Computed values

| Crystal | Symmetry | Case | Theory | Remark | Result |
|---|---|---|---|---|---|
| SnLa$_{6}$O$_{12}$ | P-1 | - | DFT (r2SCAN) | - | computed SOC-corrected band gap 0.00 eV |
| VHgO$_{3}$ | P-1 | - | r2SCAN with spin–orbit coupling | - | intrinsic Seebeck coefficient at 900 K 450 μV K⁻¹ |
| ScBiSr$_{2}$O$_{6}$ | P2$_{1}$/c | Bi$_{\mathrm{Sc}}$ | r2SCAN with HSE06 band edges | further charges may be stable | zero-phonon energy for hole capture at a centre of charge 0 2.21 eV; Franck–Condon relaxation energy on hole trapping by the 0 charge state 0.57 eV; average phonon energy ⟨ħω⟩ for hole trapping at a defect of charge 0 71 meV; photoluminescence peak energy for radiative recombination of a valence-band hole with the defect in charge state 0 1.64 eV; free-to-bound emission linewidth at 300 K (hole capture in charge state 0) 0.51 eV |
| AuPt$_{8}$Ca$_{3}$ | R3m | Mössbauer hyperfine parameters of 197Au | DFT (r2SCAN) | - | ΔE$_{Q}$(Au) -0.12 mm/s; principal EFG component V$_{zz}$ at the Au site -1.18 ×10²¹ V/m²; EFG asymmetry parameter η at the Au site 0.00 |
| Au$_{2}$Ca$_{6}$N | P2$_{1}$/c | Mössbauer hyperfine parameters of 197Au | DFT (r2SCAN) | - | ΔE$_{Q}$(Au) 1.42 mm/s; principal EFG component V$_{zz}$ at the Au site 13.2 ×10²¹ V/m²; EFG asymmetry parameter η at the Au site 0.24 |
| Ir$_{3}$RhCa$_{2}$Ge$_{4}$ | P-4m2 | - | DFT (r2SCAN) | - | principal EFG component V$_{zz}$ at the Rh site 3.40 ×10²¹ V/m² |
| Rh$_{7}$Mg$_{4}$As$_{6}$ | Im-3m | - | DFT (r2SCAN) | - | lowest plasmon frequency 18.96 eV |
| VTbO$_{3}$ | P2$_{1}$/c | - | r2SCAN+U | - | incompressibility 202 GPa |
| IrV$_{2}$Si | Immm | - | DFT (r2SCAN) | - | Ir NQCC (absolute value) 719 MHz; highest-frequency Ir NQR line 363 MHz; principal EFG component V$_{zz}$ at the Si site 1.75 ×10²¹ V/m² |
| Au$_{2}$Cs$_{6}$ICl$_{3}$ | C2/m | Mössbauer hyperfine parameters of 197Au | r2SCAN+rVV10 | - | ΔE$_{Q}$(Au) 0.19 mm/s; principal EFG component V$_{zz}$ at the Au site 1.73 ×10²¹ V/m²; EFG asymmetry parameter η at the Au site 0.37 |
| orthorhombic copper zinc silicon sulfide | - | Mg$_{\mathrm{Cu}}$, defect formation energy minimized over growth conditions | r2SCAN with HSE06 band edges | - | defect formation energy of the -1 charge state for E$_{F}$ at the valence band edge 4.78 eV |
| KCdZn$_{2}$B$_{2}$O$_{6}$F | P-31c | temperature: 300 K | DFT (r2SCAN) | - | isotopically pure lattice thermal conductivity 1.9 W/m-K; anharmonic phonon linewidth as a percentage of phonon frequency (weighted by heat capacity) 4.8 |